Task: estimate the r2SCAN with spin–orbit coupling result for mobile electrons in FKNb2O6Sr (space group Immm, #71).
Answer: thermopower at 300 K for a doping level of 1e+18 cm⁻³ -530 μV K⁻¹, thermopower at 300 K for a doping level of 1e+19 cm⁻³ -333 μV K⁻¹, thermopower at 300 K for a doping level of 1e+20 cm⁻³ -144 μV K⁻¹ and thermopower at 300 K for a doping level of 1e+21 cm⁻³ -21 μV K⁻¹

Q: What does r2SCAN+rVV10 give for rubidium germanium tribromide (space group R3m, #160)?
A: The spontaneous polarisation is 19.1 μC cm⁻², the upper limit of the energy barrier to polarisation reversal is 5.5 meV per atom, the potential-well depth of the polar phase (upper limit) is 5.5 meV per atom, the intrinsic coercive field E_c (upper bound) is 2.2 MV/cm and the energy of the nonpolar reference structure relative to the polar phase is 5.5 meV per atom.